Simulation summary

Al6Rh2NiCo2Ru (Pmm2) / BLYP / density of states within about 0.4 eV of the Fermi level 0.355 states/eV per atom
TiSn2 (Fddd), on the lattice of MoSn2 / hybrid DFT (HSE06) / theoretical band gap 0.0 eV
TaWCu2Rh2 (Imm2) / hybrid DFT (HSE06) (remark: doubtful: it includes the strain energy of another functional's geometry) / formation energy 0.1 eV/atom
Mg3CoAu2 (P4/mmm) / DFT-PBEsol / density of states within about 0.2 eV of the Fermi level 0.552 states/eV per atom / shear modulus (Hill average) 40.16 GPa / Young's modulus (Hill average) 106.0 GPa / elastic constant C11 134.2 GPa / elastic constant C12 73.18 GPa / elastic constant C13 88.30 GPa